Computed values

Crystal, System, Functional, Remark, Piezoelectric constant d33 [pm/V], Piezoelectric constant d31 [pm/V], Piezoelectric constant d32 [pm/V], Piezoelectric constant d15 [pm/V], Piezoelectric constant d24 [pm/V], "Piezoelectric constant d33,f of a clamped film (along c) [pm/V]"
"polar orthorhombic (Pca21) ZrO2 with Mg on 3.12% of the cation sites, compensating vacancies on 1.56% of the O sites and uncompensated vacancies on 1.56% of the O sites", "stress-free, one quasi-random Zr31MgO62 cell, single domain, axis 1 the long one and 3 along the polarization as counted from fluorite", r2SCAN+rVV10, not checked against measurements, -3.0, -1.6, -3.0, -2.5, 9.5, -4.54
"Ca/W co-substituted Pca2₁ HfO2 (Ca on 3.12% of cation sites, W on 3.12% of cation sites)", "σ = 0, Hf30CaWO64 SQS (one configuration), monodomain, direction 1 = longest axis, direction 3 = +P defined from the fluorite structure", LDA, not checked against measurements, -2.5, -2.1, -1.7, -1.7, 7.7, -3.78
orthorhombic Pca21 HfO2 in which La takes 12.5% of the metal sites by filling one adjacent metal plane after another normal to the a axis and 3.12% of the O atoms are removed to balance the charge, "zero stress, Hf28La4O62 supercell, single domain, axis 1 ∥ long axis, axis 3 ∥ P (fluorite reference)", PBEsol, not checked against measurements, -1.0, -0.6, -1.5, 0.7, 11.5, -1.70